Calculated properties

Q: What does BEEF-vdW give for the Zr(i)^{0} defect in Zr4GaGeC2 (P-6m2) (32-atom cell, from the pure elements) (remark: doubtful: it includes the strain energy of another functional's geometry)?
A: The formation enthalpy is 1.5 eV.

Task: estimate the r2SCAN result for the Al(Ge) defect in SnGe4SiN8 (I-4) (1 in 8).
Answer: total spin moment m_s of the cell 1 μB and highest spin moment of any atom 0.116 μB

Q: What does SOGGA give for the (110) facet of BaSr2Zn (P4/mmm) (5.6 Å film)?
A: The vacuum work function is 2.5 eV.

Q: What does r2SCAN give for KIn2ClBr2 (I4/mmm)?
A: The calculated widest gap in the density of states around E_F is 1.885 eV and the calculated HOMO-LUMO gap is 1.885 eV.

Q: What does PET-OMAD-S (machine-learned potential) give for InGaAl4Sb6 (Cm)?
A: The Debye temperature from elastic constants is 256.6 K.

Q: What does r2SCAN+D3(BJ) give for the (100) facet of CaBiO2I (I4mm) (6.0 Å film)?
A: The E_vac − E_VBM is 4.2 eV.

Q: What does PBEsol give for Li2TlAsSeS3 (Cm) (remark: doubtful)?
A: The static k value is 14.

Q: What does SG4 give for a (001)-cut slab of Ca4LaSe5 (about 15 Å thick ({100} on the underlying cubic axes), with Sr for the outermost Ca)?
A: The average DOS within approximately ±0.2 eV of the Fermi level is 0.158 states/eV per atom.

Q: What does r2SCAN give for the Va(Fe)^{0} defect in Sr2FeNiO6 (Fm-3m) (40-atom cell) (remark: doubtful)?
A: The total spin moment m_s of the cell is 17.46 μB.

Task: estimate the HSE06 result for the (010) facet of Fe4Co3PtNi2 (Amm2) (3.6 Å film).
Answer: vacuum work function 4.3 eV

Task: estimate the rMS-RPBEl result for Y8Ru (P-62m).
Answer: average DOS within approximately ±0.4 eV of the Fermi level 1.269 states/eV per atom

Q: What does rVV10 give for a two-dimensional structure of Sn2PtS6 (C2/m) (1 layer)?
A: The heat of formation is -0.4 eV/atom.

Task: estimate the PBEsol result for the Al(Mg) defect (next to 3 S and 1 Te) in MgZn3S2Te2 (P3m1) (1 in 6) (remark: doubtful).
Answer: total spin moment m_s of the cell 0.193 μB and highest spin moment of any atom 0.029 μB

Q: What does LDA give for the (010) facet of β-boron trioxide (Cmc2_1) (9.2 Å film)?
A: The calculated smallest direct gap is 6.281 eV.

Task: estimate the HISS result for the (110) surface of VCu2 (I4/mmm) (8.8 Å film).
Answer: calculated band gap 0.0 eV

Q: What does r2SCAN give for the Mn(W) defect in Ba2WO5 (Pnma) (1 in 4)?
A: The total spin moment m_s of the cell is 1 μB and the highest spin moment of any atom is 1.115 μB.

Task: estimate the HSE06 result for a (010) film of Ca6Pd5Ag (about 15 Å thick ({110} on the underlying cubic axes), with Sr for the outermost Ca).
Answer: calculated band gap 0.0 eV

Task: estimate the r2SCAN result for the H(i)^{0} defect in NaMgCuF6 (P312) (27-atom cell).
Answer: maximum host-atom displacement Δr_max 0.455 angstrom

Task: estimate the r2SCAN result for TaNb5Se24I2 (Cccm).
Answer: incompressibility 19 GPa

Q: What does MS2 give for a two-dimensional structure of Pt2SSe3?
A: The electron affinity (EA) is 4.3 eV.

Task: estimate the PBEsol result for SnSi2N4 (P2_1/m).
Answer: mean atomic volume 12 A^3/atom

Task: estimate the HSE06 result for the (110) surface of Hf4C3N (P4/mmm) (6.9 Å film) (remark: doubtful).
Answer: vacuum work function 3.2 eV

Q: What does PET-MAD-S 1.6 (machine-learned potential) give for Hf2S2TeSe (Imm2)?
A: The heat of formation is -1.5 eV/atom.

Task: estimate the B1WC result for InNbO4 (Pnc2).
Answer: calculated widest gap in the density of states around E_F 4.769 eV and calculated HOMO-LUMO gap 4.769 eV